{"compound": "AlMnV", "space_group": "I4mm, no. 107", "method": "TM", "near-Fermi-level density of states (DOS, window half-width ≈ 0.2 eV) [states/eV per atom]": 0.933, "mean Fermi velocity ⟨v_F⟩ [10⁵ m/s]": 2.324}